First-principles data

Crystal  Space group  Theory  Mean atomic volume [Å³/atom]
Fe2LaO6Sb  R32  CHGNet 0.3.0 (machine-learned potential)  12.2
ordered Zr0.5Hf0.5O2  P2_1/m  PBE  11.9